According to HSE06, InGa3AsP3 in Amm2 has a calculated min. direct gap of 1.444 eV.

According to HSE06@PBE, monoclinic AlGa₂In₃P₆ in Pm (at p = 1.5 GPa) has a calculated min. direct gap of 2.007 eV.